Relaxed structures from a DFT study of these cases:
- an O vacancy with added 2 H near the interface of Si4O5N2 on Si(001)
- an O vacancy near the interface of Si4O5N2 on Si(001)

They can include metastable forms and reference structures, such as a clean host or a free molecule. Learned potentials proposed many of the starting structures, and made any amorphous part.

A periodic cell (H8N22O53Si154), relaxed in r2SCAN:
237
Lattice="11.5491 0 0 0 11.5491 0 -0.5436 -0.5228 28.8671" pbc="T T T"
O 10.968 7.388 0.176
O 0.433 11.385 0.335
O 3.342 11.36 0.328
Si 10.34 11.462 0.527
Si 9.363 3.917 0.614
O 5.201 6.085 0.601
Si 4.62 7.597 0.643
Si 4.986 11.311 0.629
Si 2.231 3.628 0.67
Si 5.248 3.355 0.88
Si 9.523 7.515 1.02
Si 2.318 7.637 1.009
Si 1.89 11.394 1.138
Si 9.594 1.838 1.822
O 5.605 8.133 1.825
Si 1.82 5.584 2.032
Si 9.584 9.632 1.987
Si 5.516 5.313 2.059
Si 5.515 1.505 2.151
Si 1.868 1.877 2.232
Si 9.424 5.587 2.257
Si 5.572 9.717 2.291
Si 1.853 9.46 2.385
Si 7.614 1.756 3.274
Si 11.384 1.89 3.418
Si 7.429 5.654 3.436
Si 7.645 9.691 3.406
Si 3.678 5.603 3.512
Si 11.441 5.604 3.451
Si 11.374 9.487 3.525
Si 3.719 1.759 3.639
Si 3.722 9.595 3.742
Si 7.517 3.683 4.739
Si 7.519 7.648 4.723
Si 11.385 -0.073 4.79
Si 7.603 -0.032 4.83
Si 11.378 7.534 4.83
Si 3.718 3.72 4.918
Si 11.399 3.732 4.865
Si 3.718 7.545 4.884
Si 3.657 -0.075 5.053
Si 9.425 7.553 6.149
Si 5.671 -0.107 6.223
Si 9.496 -0.09 6.199
Si 1.763 3.7 6.24
Si 5.66 3.691 6.218
Si 9.432 3.718 6.168
Si 1.754 7.554 6.197
Si 5.657 7.573 6.194
Si 1.683 -0.1 6.258
Si 9.425 5.642 7.546
Si 1.715 9.489 7.542
Si 9.451 9.493 7.518
Si 1.73 1.792 7.612
Si 5.632 1.779 7.593
Si 9.462 1.806 7.574
Si 1.751 5.642 7.58
Si 5.656 5.639 7.556
Si 5.622 9.496 7.556
Si 3.682 1.747 8.916
Si 7.539 1.758 8.943
Si 3.701 5.634 8.915
Si 11.358 5.633 8.928
Si 3.651 9.494 8.872
Si 7.54 9.49 8.914
Si 11.361 9.486 8.908
Si 11.369 1.779 8.959
Si 7.537 5.63 8.953
Si 3.676 3.669 10.246
Si -0.18 -0.166 10.312
Si 3.651 -0.176 10.28
Si 7.517 -0.164 10.321
Si -0.18 3.692 10.292
Si 7.514 3.675 10.274
Si -0.18 7.584 10.275
Si 3.653 7.592 10.254
Si 7.524 7.579 10.283
Si 1.767 3.638 11.625
Si 9.429 3.626 11.612
Si 5.579 3.663 11.615
Si 5.571 7.643 11.611
Si 9.454 7.592 11.63
Si 1.755 -0.193 11.685
Si 5.551 -0.181 11.658
Si 9.447 -0.173 11.681
Si 1.738 7.543 11.656
Si 9.463 5.592 12.836
Si 5.505 5.665 12.831
Si 1.733 1.732 13.048
Si 5.532 1.736 13.003
Si 9.427 1.739 13.05
Si 1.74 5.559 12.95
Si 1.782 9.44 13.085
Si 5.592 9.503 13.112
Si 9.429 9.475 13.077
Si 7.482 5.729 14.016
Si -0.228 5.39 14.233
Si 3.668 5.637 14.305
Si -0.195 1.67 14.426
Si 7.448 1.692 14.354
Si 3.649 1.775 14.436
Si -0.178 9.383 14.407
Si 3.688 9.428 14.533
Si 7.53 9.595 14.514
Si 7.297 3.815 15.266
Si -0.164 7.307 15.515
Si 7.463 7.496 15.555
Si 3.575 3.766 15.741
Si -0.209 -0.265 15.808
Si 3.698 -0.135 15.828
Si -0.29 3.56 15.826
Si 3.69 7.433 15.871
Si 7.571 -0.027 16.038
Si 9.028 3.766 16.736
Si 9.41 6.965 16.693
Si 5.59 4.394 16.778
Si 5.73 6.741 16.937
Si 1.639 6.826 16.927
Si 1.712 0.123 17.05
H 1.698 1.621 17.072
Si 1.667 4.315 17.072
Si 5.538 -0.073 17.327
Si 9.62 -0.051 17.438
N 9.242 5.331 17.397
O 8.254 2.668 17.764
O 1.337 7.791 18.23
O 5.321 10.08 18.227
O 6.012 3.908 18.325
N 9.645 7.565 18.298
O 9.321 10.18 18.333
N 5.6 1.298 18.46
O 6.217 6.872 18.504
O 10.192 1.018 18.577
Si 6.855 2.55 18.611
O 1.94 3.636 18.553
Si 9.643 5.968 18.916
Si 9.228 8.869 19.258
Si 1.795 -0.123 19.394
O 11.087 5.449 19.45
O 3.398 8.613 19.561
Si 4.391 9.9 19.573
N 3.51 -0.155 19.66
Si 1.793 8.313 19.684
Si 4.491 1.27 19.83
Si 7.07 7.005 19.88
N 7.672 8.634 19.931
N 1.001 1.414 19.974
Si 1.87 2.973 20.04
Si 10.83 1.213 20.079
O 7.36 2.313 20.121
N 8.459 5.914 20.128
N 1.144 9.908 20.069
O 10.242 8.877 20.537
N 3.433 2.476 20.601
O 1.359 7.042 20.676
O 7.522 -0.313 20.767
Si 0.417 5.667 20.806
O 5.367 9.69 20.846
O 10.114 2.402 20.922
O 10.603 -0.126 20.96
O 1.261 4.239 20.96
H 6.103 6.771 20.952
Si 6.981 9.729 21.034
Si -0.249 9.967 21.095
Si 7.018 1.167 21.241
N 5.338 1.131 21.372
Si 9.018 5.645 21.733
N 10.753 5.877 22.039
Si 3.869 1.619 22.125
O 8.633 4.148 22.216
H 2.89 0.531 22.252
Si 9.229 2.65 22.28
O 7.967 1.633 22.468
H 0.067 9.682 22.49
O 8.12 6.7 22.571
O 7.366 9.279 22.556
Si 7.28 7.851 23.317
O 5.695 7.465 23.377
O 10.152 2.476 23.585
O 4.02 2.154 23.664
Si 11.013 6.197 23.722
H 1.225 4.662 23.802
O 10.933 7.787 24.095
N 0.908 5.475 24.316
O 3.294 8.144 24.31
H 7.122 4.464 24.364
O 9.692 5.604 24.471
O 2.665 0.093 24.71
O 0.124 0.686 24.668
Si 4.767 7.571 24.695
N 7.898 7.828 24.919
Si 3.759 1.24 25.014
Si 10.515 1.767 24.982
N 0.949 9.61 25.12
N 7.17 5.031 25.2
Si 8.444 6.166 25.336
Si 10.988 8.85 25.329
Si 1.233 -0.255 25.398
O 4.663 6.099 25.406
O 9.863 10.007 25.424
O 5.126 0.516 25.467
Si 2.253 8.577 25.49
O 9.26 1.006 25.667
N 5.437 8.697 25.816
O 11.002 2.923 25.991
Si 1.394 5.629 25.972
Si 7.118 8.909 26.039
N 7.342 10.628 26.052
O 3.15 2.141 26.2
Si 5.805 5.233 26.205
O 1.824 7.17 26.16
Si 8.969 -0.469 26.264
O 2.558 4.624 26.477
O 3.016 9.442 26.621
Si 6.045 0.024 26.719
O 10.92 8.025 26.725
H 1.213 0.076 26.828
N 5.186 3.775 26.868
N 0.056 5.357 27.028
N 8.929 6.245 26.959
Si 3.488 3.449 27.102
Si 4.507 9.179 27.163
O 6.609 1.368 27.439
Si -0.348 3.722 27.375
O 6.352 6.138 27.445
Si 10.516 6.621 27.435
O 7.512 8.467 27.56
O 9.292 -0.505 27.854
N 5.141 10.62 27.88
Si 6.154 2.84 28
Si 7.691 6.886 27.967
O 0.796 2.923 28.183
O 4.406 7.967 28.214
O 9.966 3.684 28.384
O 7.497 3.565 28.531
H 1.265 7.36 28.517
N 3.246 3.092 28.793

A periodic cell (H8N22O53Si154), relaxed in r2SCAN:
237
Lattice="11.5491 0 0 0 11.5491 0 -0.5436 -0.5228 28.8671" pbc="T T T"
O 10.963 7.391 0.18
O 0.426 11.388 0.339
O 3.336 11.364 0.332
Si 10.333 11.465 0.531
Si 9.357 3.921 0.618
O 5.195 6.09 0.605
Si 4.613 7.601 0.647
Si 4.98 11.315 0.633
Si 2.225 3.632 0.673
Si 5.243 3.359 0.884
Si 9.518 7.518 1.023
Si 2.311 7.641 1.012
Si 1.883 11.398 1.142
Si 9.586 1.841 1.827
O 5.596 8.137 1.83
Si 1.813 5.587 2.035
Si 9.577 9.636 1.99
Si 5.51 5.317 2.064
Si 5.508 1.509 2.155
Si 1.861 1.881 2.235
Si 9.416 5.59 2.261
Si 5.565 9.722 2.296
Si 1.846 9.463 2.389
Si 7.607 1.76 3.278
Si 11.376 1.894 3.422
Si 7.422 5.658 3.441
Si 7.638 9.695 3.41
Si 3.67 5.606 3.516
Si 11.433 5.607 3.454
Si 11.366 9.49 3.529
Si 3.712 1.763 3.642
Si 3.714 9.599 3.747
Si 7.509 3.687 4.744
Si 7.511 7.652 4.727
Si 11.377 -0.069 4.793
Si 7.595 -0.028 4.835
Si 11.37 7.538 4.834
Si 3.71 3.724 4.922
Si 11.391 3.736 4.869
Si 3.71 7.549 4.888
Si 3.649 -0.07 5.057
Si 5.663 -0.103 6.228
Si 9.488 -0.087 6.203
Si 1.754 3.704 6.244
Si 5.651 3.694 6.223
Si 9.423 3.721 6.171
Si 1.746 7.558 6.201
Si 5.648 7.577 6.198
Si 9.416 7.557 6.153
Si 1.675 -0.097 6.261
Si 9.416 5.645 7.55
Si 1.706 9.492 7.545
Si 9.442 9.497 7.522
Si 1.721 1.796 7.616
Si 5.623 1.782 7.597
Si 9.453 1.809 7.578
Si 1.742 5.645 7.584
Si 5.647 5.642 7.56
Si 5.614 9.499 7.56
Si 3.673 1.75 8.92
Si 7.53 1.76 8.947
Si 3.692 5.637 8.919
Si 11.349 5.636 8.932
Si 3.642 9.497 8.876
Si 7.531 9.493 8.917
Si 11.352 9.489 8.912
Si 11.36 1.782 8.963
Si 7.528 5.633 8.957
Si -0.189 -0.163 10.316
Si 3.642 -0.173 10.285
Si 7.507 -0.161 10.325
Si -0.189 3.694 10.296
Si 3.666 3.672 10.251
Si 7.505 3.678 10.278
Si -0.189 7.587 10.279
Si 3.644 7.595 10.258
Si 7.515 7.582 10.287
Si 1.757 3.64 11.629
Si 9.419 3.628 11.616
Si 5.569 3.665 11.618
Si 5.562 7.645 11.615
Si 9.445 7.594 11.634
Si 1.745 -0.191 11.689
Si 5.542 -0.179 11.662
Si 9.438 -0.171 11.685
Si 1.729 7.545 11.659
Si 9.454 5.594 12.839
Si 5.495 5.667 12.835
Si 5.523 1.738 13.007
Si 1.731 5.561 12.955
Si 1.723 1.734 13.052
Si 9.418 1.741 13.053
Si 1.772 9.441 13.089
Si 5.583 9.505 13.116
Si 9.42 9.477 13.081
Si 7.472 5.729 14.02
Si -0.237 5.39 14.238
Si 3.659 5.638 14.309
Si -0.205 1.67 14.43
Si 7.438 1.693 14.357
Si 3.639 1.776 14.439
Si -0.188 9.383 14.41
Si 3.679 9.43 14.537
Si 7.52 9.597 14.518
Si 7.288 3.816 15.27
Si -0.174 7.308 15.519
Si 7.453 7.496 15.559
Si 3.565 3.767 15.745
Si -0.219 -0.265 15.812
Si 3.688 -0.134 15.832
Si -0.299 3.56 15.83
Si 3.68 7.434 15.875
Si 7.562 -0.026 16.042
Si 9.019 3.766 16.74
Si 9.4 6.965 16.697
Si 5.581 4.394 16.782
Si 5.72 6.742 16.942
Si 1.629 6.826 16.93
Si 1.702 0.126 17.054
H 1.686 1.624 17.074
Si 1.658 4.315 17.076
Si 5.528 -0.073 17.331
Si 9.61 -0.05 17.441
N 9.233 5.331 17.401
O 8.244 2.669 17.768
O 1.327 7.792 18.233
O 5.311 10.081 18.231
O 6.003 3.909 18.329
N 9.635 7.565 18.302
O 9.309 10.18 18.337
N 5.59 1.299 18.464
O 6.208 6.872 18.508
O 10.183 1.018 18.581
Si 6.846 2.55 18.615
O 1.931 3.636 18.557
Si 9.634 5.969 18.92
Si 9.217 8.869 19.262
Si 1.786 -0.122 19.397
O 11.078 5.449 19.454
O 3.389 8.614 19.564
Si 4.382 9.9 19.577
N 3.5 -0.155 19.663
Si 1.784 8.313 19.687
Si 4.481 1.27 19.834
Si 7.06 7.005 19.884
N 7.662 8.634 19.936
N 0.992 1.415 19.978
Si 1.861 2.974 20.044
Si 10.821 1.214 20.083
O 7.35 2.314 20.125
N 8.45 5.914 20.133
N 1.134 9.909 20.071
O 10.232 8.879 20.54
N 3.424 2.477 20.604
O 1.349 7.042 20.679
O 7.512 -0.312 20.77
Si 0.408 5.667 20.81
O 10.104 2.403 20.926
O 5.357 9.691 20.85
O 10.594 -0.125 20.965
O 1.252 4.239 20.964
H 6.093 6.768 20.956
Si 6.971 9.73 21.037
Si -0.259 9.968 21.099
Si 7.009 1.167 21.245
N 5.329 1.131 21.375
Si 9.009 5.646 21.738
N 10.745 5.878 22.043
Si 3.861 1.62 22.129
O 8.624 4.149 22.22
H 2.88 0.534 22.256
Si 9.22 2.651 22.285
O 7.959 1.634 22.472
H 0.058 9.681 22.493
O 8.113 6.702 22.575
O 7.358 9.281 22.56
Si 7.273 7.853 23.321
O 5.688 7.467 23.382
O 10.144 2.478 23.589
O 4.013 2.157 23.667
Si 11.006 6.198 23.725
H 1.209 4.656 23.812
O 10.927 7.788 24.099
N 0.901 5.477 24.319
O 3.288 8.148 24.313
H 7.117 4.466 24.369
O 9.685 5.606 24.475
O 2.658 0.096 24.714
O 0.117 0.689 24.672
Si 4.76 7.574 24.699
N 7.891 7.831 24.923
Si 3.752 1.242 25.018
Si 10.508 1.769 24.986
N 0.943 9.614 25.123
N 7.163 5.035 25.204
Si 8.437 6.169 25.341
Si 10.982 8.853 25.333
Si 1.226 -0.252 25.403
O 4.656 6.103 25.411
O 9.857 10.01 25.429
O 5.119 0.518 25.47
Si 2.247 8.581 25.493
O 9.252 1.008 25.671
N 5.431 8.7 25.82
O 10.994 2.926 25.996
Si 1.388 5.632 25.975
Si 7.112 8.912 26.043
N 7.335 10.631 26.056
O 3.144 2.143 26.204
Si 5.799 5.237 26.21
O 1.818 7.173 26.162
Si 8.962 -0.467 26.268
O 2.552 4.627 26.48
O 3.009 9.445 26.625
Si 6.038 0.027 26.722
O 10.914 8.028 26.728
H 1.205 0.079 26.832
N 5.18 3.778 26.872
N 0.051 5.36 27.032
N 8.923 6.248 26.964
Si 3.481 3.452 27.106
Si 4.501 9.183 27.166
O 6.601 1.371 27.442
Si -0.354 3.725 27.379
O 6.345 6.142 27.449
Si 10.511 6.623 27.439
O 7.506 8.47 27.564
O 9.285 -0.502 27.859
N 5.134 10.624 27.884
Si 6.149 2.844 28.003
Si 7.685 6.889 27.971
O 0.793 2.926 28.184
O 4.4 7.971 28.219
O 9.964 3.687 28.393
O 7.493 3.567 28.531
H 1.259 7.365 28.52
N 3.241 3.096 28.797

A periodic cell (H8N22O53Si154, charge +4), relaxed in r2SCAN:
237
Lattice="11.5491 0 0 0 11.5491 0 -0.5436 -0.5228 28.8671" pbc="T T T"
O 10.919 7.405 0.187
O 3.313 11.344 0.293
O 0.431 11.362 0.254
Si 10.335 11.454 0.501
Si 9.309 3.913 0.631
O 5.171 6.062 0.573
Si 4.584 7.57 0.641
Si 4.952 11.309 0.648
Si 2.211 3.593 0.66
Si 5.232 3.337 0.856
Si 2.287 7.612 1.02
Si 9.472 7.51 1.051
Si 1.864 11.372 1.121
Si 9.573 1.822 1.806
O 5.606 8.123 1.777
Si 5.486 5.293 2.042
Si 1.791 5.549 2.021
Si 9.557 9.636 1.982
Si 5.497 1.499 2.145
Si 1.842 1.849 2.221
Si 9.371 5.572 2.273
Si 5.551 9.695 2.284
Si 1.824 9.444 2.379
Si 7.598 1.732 3.266
Si 11.361 1.868 3.408
Si 7.381 5.638 3.444
Si 11.41 5.573 3.438
Si 7.619 9.678 3.403
Si 3.65 5.574 3.499
Si 11.348 9.466 3.518
Si 3.696 1.737 3.628
Si 3.7 9.566 3.729
Si 7.496 3.658 4.731
Si 7.494 7.631 4.719
Si 7.584 -0.051 4.827
Si 11.358 7.505 4.816
Si 11.367 11.454 4.779
Si 3.699 3.695 4.909
Si 11.379 3.706 4.857
Si 3.698 7.515 4.871
Si 3.645 11.448 5.038
Si 9.407 7.523 6.135
Si 1.746 3.672 6.229
Si 5.642 3.66 6.209
Si 9.413 3.69 6.156
Si 1.736 7.522 6.184
Si 5.635 7.548 6.186
Si 1.671 11.42 6.24
Si 5.655 11.416 6.214
Si 9.481 11.433 6.187
Si 5.645 5.609 7.544
Si 9.415 5.613 7.532
Si 1.704 9.459 7.523
Si 5.61 9.469 7.545
Si 9.44 9.464 7.5
Si 5.619 1.75 7.582
Si 1.72 1.761 7.596
Si 9.45 1.777 7.559
Si 1.741 5.609 7.573
Si 3.671 1.712 8.901
Si 7.53 1.725 8.926
Si 11.359 1.745 8.94
Si 3.696 5.597 8.908
Si 7.529 5.596 8.939
Si 11.347 5.598 8.915
Si 3.641 9.462 8.855
Si 7.533 9.458 8.895
Si 11.351 9.451 8.888
Si 3.677 3.625 10.238
Si 3.65 7.562 10.238
Si 7.513 3.639 10.258
Si -0.186 3.652 10.276
Si 7.523 7.547 10.265
Si -0.184 7.551 10.256
Si -0.186 11.348 10.289
Si 3.646 11.338 10.263
Si 7.514 11.352 10.3
Si 1.763 3.602 11.603
Si 5.588 3.617 11.606
Si 9.425 3.582 11.599
Si 1.735 7.508 11.636
Si 5.573 7.605 11.589
Si 9.453 7.551 11.613
Si 5.552 11.328 11.636
Si 9.445 -0.211 11.658
Si 1.748 11.319 11.659
Si 9.464 5.549 12.817
Si 5.505 5.626 12.805
Si 1.744 5.523 12.925
Si 1.74 1.692 13.02
Si 5.557 1.68 12.998
Si 9.43 1.688 13.04
Si 1.785 9.409 13.061
Si 9.43 9.441 13.054
Si 5.598 9.468 13.089
Si 7.48 5.666 13.987
Si -0.22 5.347 14.207
Si 3.671 5.602 14.275
Si 7.475 1.613 14.378
Si -0.184 1.657 14.402
Si 3.658 1.762 14.399
Si -0.178 9.33 14.379
Si 3.695 9.389 14.5
Si 7.541 9.514 14.5
Si 7.295 3.754 15.243
Si -0.177 7.264 15.491
Si 7.446 7.424 15.54
Si 3.584 3.737 15.721
Si 3.762 -0.157 15.771
Si -0.27 3.532 15.819
Si 3.693 7.406 15.836
Si -0.182 11.246 15.775
Si 7.596 -0.159 16.095
Si 9.396 6.886 16.647
Si 9.04 3.711 16.686
Si 5.597 4.343 16.758
Si 1.768 0.17 16.946
Si 5.704 6.684 16.911
Si 1.644 6.813 16.864
Si 1.693 4.321 17.045
H 1.717 1.665 17.067
Si 5.54 -0.122 17.334
N 9.217 5.267 17.399
Si 9.73 -0.026 17.452
O 8.28 2.583 17.722
O 1.341 7.833 18.188
O 6.029 3.855 18.324
N 9.636 7.51 18.28
O 5.21 10.069 18.275
N 5.619 1.245 18.514
O 6.146 6.822 18.51
O 10.28 1.079 18.587
Si 6.894 2.515 18.574
O 2.03 3.716 18.581
O 9.886 10.171 18.739
Si 9.605 5.895 18.903
Si 1.857 0.083 19.263
Si 9.154 8.675 19.316
O 11.054 5.413 19.474
Si 4.357 9.922 19.645
Si 1.784 8.217 19.651
O 3.33 8.666 19.736
N 3.479 -0.112 19.822
Si 4.542 1.256 19.863
Si 6.991 6.945 19.868
N 7.583 8.627 19.882
N 1.067 1.528 19.984
N 1.053 9.946 20.049
Si 10.892 1.392 20.068
O 7.457 2.3 20.082
Si 1.909 3.097 20.054
N 8.429 5.915 20.137
Si 10.848 10.163 20.177
O 7.554 -0.333 20.73
N 3.488 2.556 20.651
O 1.318 7.041 20.676
O 10.157 8.81 20.66
Si 0.365 5.67 20.828
O 10.636 -0.007 20.927
O 10.195 2.544 20.938
O 5.352 9.764 20.904
O 1.285 4.293 21.008
H 6.053 6.758 20.973
Si 6.967 9.726 21.044
H 1.343 10.079 21.033
Si 7.172 1.171 21.205
N 5.463 1.237 21.405
Si 8.986 5.671 21.757
N 10.722 5.908 22.049
Si 4.258 2.139 22.089
Si 9.302 2.711 22.317
O 8.623 4.169 22.265
O 8.099 1.615 22.438
O 7.394 9.291 22.539
O 8.072 6.73 22.551
H 0.81 10.752 22.934
Si 7.257 7.876 23.335
O 5.661 7.533 23.355
O 3.93 2.197 23.619
O 10.256 2.481 23.58
Si 11.012 6.254 23.726
H 1.11 4.637 23.849
O 11.034 7.887 24.032
Si 1.12 -0.371 24.305
H 7.125 4.476 24.34
N 0.886 5.508 24.316
O 3.24 8.176 24.3
O 2.654 0.092 24.393
O 9.676 5.722 24.466
Si 4.74 7.586 24.686
O 0.163 0.759 24.874
N 7.881 7.855 24.923
Si 3.696 1.196 24.988
Si 10.479 1.818 25.043
N 7.134 5.056 25.165
O 4.622 6.1 25.348
Si 10.848 8.826 25.34
N 0.902 9.697 25.329
O 9.821 10.047 25.348
O 5.037 0.448 25.409
Si 8.4 6.185 25.361
O 9.204 1.008 25.589
Si 2.287 8.53 25.558
N 5.39 8.701 25.812
O 10.88 2.991 26.032
Si 1.352 5.606 25.992
N 7.294 10.629 26.02
O 3.06 2.095 26.131
Si 7.071 8.913 26.054
Si 8.909 -0.448 26.245
Si 5.756 5.225 26.179
O 1.781 7.162 26.178
H 0.939 10.107 26.278
O 2.516 4.581 26.421
O 2.994 9.47 26.631
Si 5.988 0.011 26.7
O 10.862 8.014 26.705
N 5.136 3.75 26.801
N 0.027 5.367 27.047
N 8.884 6.248 26.971
Si 3.442 3.408 27.077
Si 4.494 9.172 27.197
O 6.552 1.38 27.338
Si -0.383 3.74 27.438
O 6.307 6.139 27.401
Si 10.466 6.603 27.471
O 7.462 8.461 27.561
O 9.292 11.043 27.803
N 5.116 10.619 27.874
Si 6.128 2.84 27.967
Si 7.633 6.875 27.994
O 0.782 2.897 28.148
O 4.343 7.926 28.179
O 7.501 3.537 28.449
O 9.969 3.749 28.474
H 1.234 7.337 28.524
N 3.223 3.045 28.751

A periodic cell (H8N22O53Si154, charge +4), relaxed in r2SCAN:
237
Lattice="11.5491 0 0 0 11.5491 0 -0.5436 -0.5228 28.8671" pbc="T T T"
O 10.944 7.477 0.174
O 0.422 11.385 0.287
O 3.323 11.354 0.297
Si 10.332 11.465 0.5
Si 9.324 3.938 0.617
O 5.161 6.088 0.558
Si 4.585 7.603 0.611
Si 4.962 11.325 0.623
Si 2.211 3.619 0.656
Si 5.233 3.358 0.855
Si 9.501 7.539 1.037
Si 2.291 7.634 1.005
Si 1.87 11.386 1.11
O 5.621 8.146 1.744
Si 9.576 1.841 1.795
Si 5.489 5.323 2.023
Si 1.798 5.573 2.016
Si 9.56 9.654 1.987
Si 5.501 1.513 2.134
Si 1.848 1.864 2.211
Si 9.391 5.598 2.258
Si 5.562 9.712 2.263
Si 1.829 9.458 2.37
Si 7.602 1.747 3.253
Si 11.366 1.878 3.397
Si 11.42 5.587 3.435
Si 7.393 5.656 3.422
Si 7.622 9.689 3.398
Si 3.658 5.59 3.49
Si 11.356 9.477 3.515
Si 3.701 1.748 3.618
Si 3.71 9.575 3.714
Si 7.501 3.675 4.715
Si 7.498 7.642 4.71
Si 11.372 -0.084 4.774
Si 7.587 -0.037 4.817
Si 11.384 3.715 4.849
Si 11.363 7.516 4.813
Si 3.705 3.706 4.897
Si 3.703 7.528 4.864
Si 3.65 11.455 5.026
Si 9.416 3.698 6.146
Si 9.409 7.53 6.129
Si 9.483 -0.11 6.18
Si 1.752 3.677 6.22
Si 5.647 3.668 6.197
Si 1.742 7.528 6.179
Si 5.64 7.553 6.179
Si 1.676 11.425 6.233
Si 5.658 11.423 6.205
Si 5.647 5.614 7.538
Si 9.415 5.617 7.526
Si 1.706 9.463 7.519
Si 5.612 9.474 7.536
Si 9.441 9.469 7.495
Si 1.724 1.765 7.589
Si 5.622 1.756 7.573
Si 9.45 1.783 7.552
Si 1.744 5.613 7.567
Si 3.643 9.461 8.85
Si 3.675 1.713 8.894
Si 7.53 1.725 8.921
Si 11.361 1.745 8.932
Si 3.699 5.596 8.903
Si 7.529 5.596 8.936
Si 11.348 5.597 8.909
Si 7.532 9.458 8.89
Si 11.352 9.451 8.882
Si 3.678 3.623 10.234
Si 3.65 7.56 10.234
Si 7.51 3.637 10.257
Si -0.187 3.651 10.271
Si -0.185 7.549 10.252
Si 7.519 7.546 10.262
Si -0.187 11.347 10.283
Si 3.648 11.336 10.258
Si 7.512 11.35 10.296
Si 1.762 3.597 11.599
Si 5.585 3.611 11.608
Si 9.424 3.577 11.596
Si 1.734 7.5 11.63
Si 9.45 7.543 11.608
Si 5.57 7.597 11.591
Si 5.55 11.32 11.636
Si 1.748 11.312 11.653
Si 9.444 11.329 11.653
Si 9.458 5.542 12.817
Si 5.502 5.618 12.811
Si 1.743 5.515 12.924
Si 1.739 1.683 13.012
Si 5.552 1.669 13
Si 9.422 1.678 13.034
Si 1.783 9.399 13.057
Si 9.425 9.431 13.051
Si 5.592 9.46 13.094
Si 7.476 5.653 13.994
Si -0.223 5.34 14.202
Si 3.666 5.593 14.281
Si -0.188 1.646 14.39
Si 7.471 1.602 14.38
Si 3.649 1.753 14.403
Si -0.179 9.306 14.371
Si 3.686 9.373 14.508
Si 7.538 9.493 14.502
Si 7.285 3.739 15.252
Si -0.181 7.248 15.502
Si 7.444 7.406 15.551
Si 3.578 3.724 15.728
Si 3.762 -0.169 15.778
Si -0.289 3.516 15.803
Si -0.199 11.227 15.76
Si 3.691 7.39 15.851
Si 7.585 -0.177 16.093
Si 9.029 3.693 16.695
Si 9.394 6.862 16.659
Si 5.591 4.326 16.771
Si 1.747 0.156 16.936
Si 5.705 6.667 16.926
Si 1.64 6.798 16.877
Si 1.666 4.298 17.022
H 1.689 1.636 17.166
Si 5.535 -0.147 17.347
Si 9.723 -0.052 17.438
N 9.222 5.244 17.412
O 8.28 2.559 17.739
O 1.34 7.805 18.216
O 6.022 3.826 18.337
N 9.638 7.487 18.29
O 5.203 10.044 18.29
N 5.604 1.219 18.527
O 6.145 6.803 18.523
O 10.337 1.075 18.565
Si 6.889 2.489 18.588
O 1.957 3.609 18.562
O 9.886 10.158 18.748
Si 9.604 5.871 18.92
Si 1.877 -0.071 19.239
Si 9.143 8.645 19.324
O 11.061 5.396 19.49
Si 1.79 8.173 19.68
Si 4.374 9.878 19.671
N 3.474 -0.155 19.847
O 3.33 8.636 19.753
Si 4.536 1.224 19.88
Si 6.988 6.915 19.889
N 7.578 8.603 19.896
Si 10.773 1.362 20.085
O 7.457 2.259 20.09
Si 1.96 3.162 20.076
N 8.425 5.884 20.146
N 1.054 9.921 20.084
N 1.05 1.479 20.155
Si 10.838 10.128 20.186
O 7.548 -0.356 20.738
N 3.478 2.532 20.672
O 1.308 7.024 20.712
O 10.158 8.775 20.662
O 10.597 -0.036 20.927
Si 0.335 5.669 20.867
O 5.359 9.737 20.927
O 10.152 2.527 20.962
O 1.309 4.308 21.024
H 6.04 6.726 20.984
H 1.199 1.236 21.148
Si 6.978 9.698 21.075
H 1.326 10.045 21.08
Si 7.163 1.142 21.226
N 5.451 1.221 21.41
Si 8.964 5.645 21.783
Si 4.276 2.144 22.123
N 10.695 5.858 22.068
O 8.572 4.141 22.272
Si 9.267 2.7 22.374
O 8.077 1.587 22.464
O 8.06 6.73 22.536
O 7.413 9.28 22.559
H 0.901 11.121 22.822
O 5.667 7.522 23.349
Si 7.256 7.86 23.361
O 3.95 2.24 23.639
O 10.259 2.463 23.592
Si 10.965 6.224 23.765
H 0.983 4.562 23.957
O 10.867 7.825 24.032
Si 1.147 -0.376 24.306
N 0.866 5.502 24.321
O 3.278 8.19 24.259
O 2.691 0.12 24.394
H 7.171 4.387 24.447
O 9.626 5.619 24.451
Si 4.739 7.601 24.686
O 0.209 0.785 24.897
N 7.869 7.835 24.938
Si 3.702 1.207 25.021
N 0.929 9.625 24.973
Si 10.524 1.814 25.077
N 7.136 5.051 25.203
Si 10.952 8.885 25.285
O 9.844 10.054 25.334
O 5.074 0.501 25.413
O 4.637 6.118 25.364
Si 8.407 6.176 25.378
Si 2.242 8.629 25.45
O 9.239 1.022 25.626
N 5.401 8.72 25.803
O 10.902 3.04 26.015
Si 1.377 5.675 25.988
N 7.317 10.642 26.015
O 3.065 2.13 26.142
O 1.808 7.223 26.108
Si 7.077 8.925 26.059
Si 8.947 -0.459 26.239
Si 5.759 5.247 26.203
O 2.526 4.626 26.432
O 2.984 9.531 26.55
Si 6.016 0.027 26.699
O 10.916 8.071 26.673
N 5.139 3.771 26.82
N 0.05 5.423 27.05
N 8.919 6.286 26.975
Si 3.442 3.445 27.082
Si 4.451 9.21 27.146
O 6.572 1.393 27.358
Si -0.369 3.797 27.423
O 6.325 6.163 27.421
Si 10.504 6.687 27.448
O 7.473 8.487 27.57
O 9.286 11.034 27.813
N 5.111 10.639 27.853
Si 6.134 2.853 27.971
Si 7.658 6.904 27.991
O 0.785 2.944 28.146
O 4.306 7.975 28.157
O 7.499 3.561 28.462
O 9.972 3.776 28.451
H 1.252 7.357 28.506
N 3.224 3.069 28.758
